Calculated properties

1. ordered W0.25Mo0.75Se2 [Pmm2, No. 25], neutral Se-on-Mo antisite defect (site 1 of 3), supercell size: 24 atoms, reference: pure elements: DFT-PBEsol (remark: doubtful: it includes the strain energy of another functional's geometry) energy of formation 4.99 eV
2. LiCrTiO4 [Imma, No. 74], neutral vacancy on the Cr sublattice, supercell size: 28 atoms, reference: pure elements: DFT-PBEsol energy of formation 4.41 eV
3. Al2O3 [R-3, No. 148], neutral vacancy on the Al sublattice (site 1 of 3), 70-site supercell, μ_O at the O-rich limit: DFT-PBEsol energy of formation 4.89 eV
4. scheelite SrWO4 [I41/a, No. 88], neutral vacancy on the O sublattice, supercell size: 24 atoms, reference: pure elements: DFT-PBEsol energy of formation 5.52 eV
5. ordered Mo0.5W0.5S1.5Se0.5 [P3m1, No. 156], neutral Se-on-Mo antisite defect (next to 6 S), supercell size: 36 atoms, reference: pure elements: vdW-DF-cx (remark: doubtful: it includes the strain energy of another functional's geometry) energy of formation 6.30 eV
6. ordered Ta0.5Nb0.5P [Imm2, No. 44], neutral vacancy on the P sublattice (next to 4 Nb and 2 Ta), 36-atom supercell at -2% (001) epitaxial strain ({001} in tetragonal indexing), pure-element chemical potentials: DFT-PBE energy of formation 3.91 eV
7. BiSbSeTe2, neutral vacancy on the Sb sublattice in a sheet, supercell size: 20 atoms, reference: pure elements: DFT-PBE (remark: doubtful: the cell, or its vacuum, may be too small for this result) energy of formation 1.64 eV
8. C15b Laves phase MgCu4Sn, neutral vacancy on the Sn sublattice, supercell size: 24 atoms, reference: pure elements: revTPSS (remark: doubtful: it includes the strain energy of another functional's geometry) energy of formation 2.79 eV